First-principles data

1. gas-phase reaction Ti(NH2)(OMe)3 → Ti(NH2)(OMe)2 + OMe: PBE0-D3(BJ) Ti-O distance to the leaving ligand in the reactant 1.791 Å, total Wiberg-Mayer bond order to the leaving ligand 0.97, relaxed force constant of the bond that breaks 360 N/m, Bader charge on the leaving ligand in the reactant -0.58 e, electronic dissociation energy to unrelaxed fragments 452 kJ/mol
2. surface reaction NH3* → NH2* + H* over Ru(0001) in the presence of 2.5 adsorbed acac groups per nm², 1.59 nm² cell, acac: acetylacetonate: rev-vdW-DF2 (remark: this method missed its lab check on clean surfaces' barriers; the barrier may be too high, as the path starts above the reactants' lowest state; the clean surface's cell may differ in width) energy of the transition state less that on the clean surface, both relative to the gas 0.30 eV
3. a-InGaZnO4 obtained at a quenching rate of 3 K ps⁻¹, O atom (bonded to 2 Ga and 2 Zn; 3.27 Å from the defect) at an O vacancy holding one H (charge -1; as H on metal; the missing O was bonded to 2 In, 1 Ga and 1 Zn; nearest metals In at 1.3 Å, In at 2.1 Å, Ga at 2.3 Å, Zn at 2.7 Å and Ga at 3.4 Å): DFT-r2SCAN (remark: not checked against measurements; a learned potential made the glass; metals trap two of the electrons, and in HSE06 such forms are almost never as stable as charge +1; without the cell's charged background, about 0.2 eV higher per unit of positive charge; with the core hole its sign may differ) initial-state O 1s binding-energy shift (relative to its element's mean in the defect-free film) 1.10 eV, initial-state O 1s binding-energy shift (relative to the same atom without the defect) 0.49 eV
4. defective α-AlF3(01-12) surface with one AlF3 added as an ad-unit, ligand transfer F* + BCl3 → Cl* + BFCl2, which hands Cl to the added Al atom (originally bonded to 5 F; already with 2 Cl in place of as many F), 1.92 nm^2 surface supercell: ωB97M-V//r²SCAN+rVV10 (remark: not checked against measurements; other bonds change too) reaction energy (from the separated reactants to the adsorbed products, before desorption) -0.02 eV
5. non-crystalline SiO2 bearing 4.1 fluorine atoms per nm², etch step (*O)SiF3 + HF(g) + NH3(g) → *OH + NH3(g) + SiF4(g) (HF breaking the last Si-O back bond, with NH3 as the proton's relay; once the site has reacted with 1 HF), initial d(Si-F) = 1.56, 1.57, 1.57 Å and d(Si-O) = 1.61 Å at the reacting Si, 1.61 Å bond broken, cell area 1.45 nm²: RPBE//r²SCAN+rVV10 (remark: not checked against measurements; one patch of a glass that a learned potential made; one site of one small amorphous model; the surface is metastable, as it has a lower form) reaction energy (from the separated reactants to the separated products) -0.62 eV, reaction energy (from the separated reactants to the separated products, at the best site found) -0.63 eV, reaction energy (from the separated reactants to the adsorbed products, before desorption) -0.86 eV, desorption energy of both gaseous products 0.24 eV
6. gas-phase dissociation LaCl2(NHMe)⁻ → LaCl(NHMe)⁻ + Cl: ωB97M-V//ωB97X-D3(BJ) (remark: not checked against measurements) dissociation energy at 0 K 5.39 eV
7. reaction Co(acac)2* → Co(CH3C(O)CHC(CH2)O)(acac)* + H* on Si-terminated CoSi2(111), acac: acetylacetonate: rev-vdW-DF2 C-H distance in the transition state (breaking bond) 1.48 Å, magnitude of the transition state's imaginary frequency (rigid slab) 927 cm-1, net Bader charge on the adsorbate in the transition state -1.04 e, zero-point correction to the forward barrier -0.16 eV
8. the reaction MoCl5* → MoCl4* + Cl* on Mo(110) precovered with 7.1 CH3 per nm², 1.12 nm² cell: rev-vdW-DF2 (remark: the layer rearranges into a higher form than its reference, and a lower one may exist) Mo-Cl distance in the transition state (breaking bond) 3.23 Å, magnitude of the transition state's imaginary frequency (rigid slab) 29 cm-1, net Bader charge on the adsorbate in the transition state -1.57 e, zero-point correction to the forward barrier -0.01 eV
9. the gas-phase reaction CuCl(PMe3) → CuCl + PMe3: CCSD(T)//PBE0-D3(BJ) bond dissociation enthalpy at 298 K 234.2 kJ/mol
10. Pca2₁ Hf0.5Zr0.5O2 with Lu on 3.12% and Ta on 3.12% of the cation sites, 0 GPa, Hf15Zr15LuTaO64 quasirandom supercell, single configuration: DFT-r2SCAN (remark: not checked against measurements) lattice constant a 5.268 Å, lattice constant b 5.052 Å, lattice constant c 5.081 Å
11. Rh (Fm-3m, cubic), open ledge with line direction [11-2] on the (111)-oriented surface, unreconstructed monolayer-high step modeled by a (465) vicinal slab with 13.3 Å terraces, site-averaged over Rh having 9 neighbors within a radius of 3.20 Å: DFT-PBEsol outward displacement from the bulk site (normal to the vicinal surface) -0.05 Å, mean change in its bond lengths from the bulk -0.6 %, centre of its occupied d states (relative to the Fermi level) -2.57 eV
12. polar orthorhombic (Pca21) ZrO2 with uncompensated vacancies on 6.25% of the O sites, stress-free, Zr32O60 cell, single domain, axis 1 the long one and 3 along the polarization as counted from fluorite: DFT (LDA) (remark: not checked against measurements) piezoelectric constant d33 -9.5 pm/V, piezoelectric constant d31 1.2 pm/V, piezoelectric constant d32 -2.1 pm/V, piezoelectric constant d15 -1.7 pm/V, piezoelectric constant d24 8.3 pm/V, piezoelectric constant d33,f of a clamped film (along c) -9.80 pm/V
13. titanium impurity at the CSL Σ5 (310)[001] symmetric tilt boundary in fcc copper, replacing copper 2.7 Å from the grain-boundary plane, one solute atom for every 0.81 nm²: DFT-r2SCAN (remark: this method missed its lab check) segregation energy from a substitutional site in bulk Cu (negative if bound) -0.16 eV
14. surface reaction CH3OH_ads → CH3O_ads + H_ads on CoAl(110), Al/Co termination: optB88-vdW//rev-vdW-DF2 (remark: not checked against measurements) reaction energy (each species adsorbed separately) -1.25 eV
15. initially bare bixbyite Y2O3(111), after replacing 0.5 O per nm² by 2 Cl each, 1.94 nm² cell: RPBE//r²SCAN+rVV10 shift of the vacuum level from the unmodified surface (against the potential deep in the slab) 0.33 eV
16. O vacancy in amorphous In–Zn–O with a cation ratio In:Zn of 5:1, realization no. 1 of the 174-atom cell: HISS (remark: a learned potential made the glass; not checked against measurements) transition level below conduction band (+2/0, between each charge's most stable site) 0.02 eV
17. the gas-phase ion-pair formation e⁻ + Si2H4 → SiH2⁺ + SiH2⁻ + e⁻, parent molecule: disilene: r²SCAN-D4//ωB97X-D3(BJ) (remark: not checked against measurements) thermochemical threshold energy at 0 K 10.48 eV
18. N on O's site in amorphous In-Ga-Zn oxide (In:Ga:Zn = 2:3:1), mean over sites: DFT-HSE06 (remark: a learned potential made the glass; not checked against measurements, and a related check on crystals missed; the RPA puts such levels lower in energy) transition level below conduction band (+1/-1) 1.03 eV
19. rutile SnO2 (P42/mnm), Cu on Sn's site: DFT-r2SCAN distance from the Cu atom to its nearest neighbour, O (charge +1) 1.95 Å, displacement of the Cu atom from the lattice site (charge +1) 0.00 Å
20. β-Ga2O3 (C2/m), F on O's site next to Mg on Ga's site, in its lowest form at each charge: DFT-HSE06 (remark: not checked against measurements) lowest principal value of the elastic dipole (positive if it expands the crystal) (charge 0) 3.1 eV, middle principal value of the elastic dipole (positive if it expands the crystal) (charge 0) 3.7 eV, highest principal value of the elastic dipole (positive if it expands the crystal) (charge 0) 5.5 eV
21. Au (Fm-3m, cubic), W_Au center: DFT-r2SCAN (remark: the same calculation in PBEsol missed its lab check) isotropic principal value of the elastic dipole (positive if it expands the crystal) -0.7 eV
22. gaseous Bi(SiH3), name: (silyl)bismuth: ωB97X-D3(BJ) Bi-Si distance 2.601 Å
23. gas-phase reaction CoCl2(OMe2) → CoCl2 + Me2O: PBE0-D3(BJ) Co-O distance to the leaving ligand in the reactant 2.037 Å, total Wiberg-Mayer bond order to the leaving ligand 0.21, relaxed force constant of the bond that breaks 92 N/m, Bader charge on the leaving ligand in the reactant 0.07 e, electronic dissociation energy to unrelaxed fragments 107 kJ/mol
24. OH-covered Cu2O(100) (5.6 bridging OH per nm²), a model for native Cu oxide, reaction [C6H6N]* + MoCl5 → Cl* + [C6H6N]MoCl4 at a full inhibitor layer of aniline (bound by aniline + OH* → C6H6N* + H2O; 4.2 per nm²), simulation cell cross-section 1.43 nm²: rev-vdW-DF2//r²SCAN+rVV10 (remark: not checked against measurements; a surface atom is drawn up, over an unknown barrier; in the adsorbed product the ligand only bridges to the surface; other bonds change too) reaction energy (from the separated reactants to the adsorbed products) 0.76 eV
25. amorphous MoO3 surface bearing 4.1 OH groups per square nanometer, a model of the native oxide on Mo metal, MoCl5 adsorbed on a full inhibitor layer of aniline (bound by aniline + OH* → C6H6N* + H2O; 2.7 per nm²), cell footprint 1.46 nm², gas pressure set to 10 Pa: transition-state theory on optB88-vdW//r²SCAN+rVV10 (remark: not checked against measurements; one patch of a glass that a learned potential made; with estimated vibrations) log10 of the equilibrium fractional coverage by the intact molecule, ignoring reactions (400 °C) -4.4
26. monoclinic ZrO2 (P2_1/c, monoclinic), Pd_Zr center, charge 0, atom: O with 3 Zr at 2.07 to 2.13 Å, 2.9 Å from the defect: DFT-r2SCAN Bader charge of O (ground state) -1.29 e, change in the Bader charge of O (from the perfect crystal) 0.07 e
27. Mg in place of Ga paired with Hf in place of Ga at the 180° domain wall on (10-10) in wurtzite GaN, the zigzag inversion boundary IDB*, charge 0, defect at (0.333, 0.667, 0) and (-0.667, -0.333, 0) of the non-polar parent's cell, one defect per 99 Å² of wall, wall moving held flat: PBEsol on r²SCAN+rVV10 geometries (remark: not checked against measurements) highest overall climb for the wall to pass the defect (easier direction) 3.456 eV, highest overall climb for the wall to pass the defect (harder direction) 3.542 eV, barrier for the same area of wall without the defect 3.305 eV
28. gas-phase ion-pair formation e⁻ + RuMe(CO)2 → RuMe(CO)⁻ + CO⁺ + e⁻: r²SCAN-D4//ωB97X-D3(BJ) (remark: not checked against measurements; a ground state's spin is unsure) thermochemical threshold energy at 0 K 14.62 eV
29. Ta (Im-3m, cubic), exchange of a solute Ru atom with a neighboring Ta vacancy, migration path of 2.86 Å, initial-to-final site vector (0.5, 0.5, 0.5) in crystal coordinates: PBEsol + a wind-force scattering model (remark: the same calculation in r2SCAN missed its lab check; its sign is often wrong in transition metals) electron-wind coefficient K, the wind's effective charge times the resistivity (negative if pushed along the electron flow) (current along the jump) 90 μΩ cm
30. the aqueous cleavage of the Si-O bond of Si(OSi(OH)3)(OH)2-OSi(OH)3 (a cluster model of SiO2) by HF with H3O⁺, 3 further explicit waters, etchant at 1 mol/L, its parts already together, associative path: LC-ωPBE-D3(BJ)/SMD//B3LYP-D4 (remark: this method missed its lab check; the change with temperature is unreliable) log10 of the Eyring rate per bond in s⁻¹ (80 °C, 1 mol/L of preassociated etchant) 2.3
31. aqueous [Cd(C5H7O2)(H2O)5]⁺, pentagonal bipyramidal, singlet, ligand bound by 2 carbonyl O; ligand, in any protonation state: acetylacetonate: ωB97M-V/SMD//B3LYP-D4 with no outer waters intrinsic atomic orbital charge on Cd 1.59 e, intrinsic atomic orbital charge on the acetylacetonate ligand -0.79 e, mean intrinsic atomic orbital charge per water ligand 0.04 e, intrinsic atomic orbital charge on the most positive H 0.430 e
32. amorphous In-Ga-Zn-O (In:Ga:Zn = 5:1:6), O atom (bonded to 3 In and 1 Zn; 3.83 Å from the defect) at an O vacancy (charge 0; the missing O was bonded to 4 In; nearest metals In at 1.5 Å, In at 2.1 Å, In at 2.2 Å, In at 2.6 Å and Zn at 3.7 Å): HSE06 on r²SCAN geometries (remark: such values missed their lab check; a learned potential made the glass) quadrupole coupling C_Q of ¹⁷O -0.89 MHz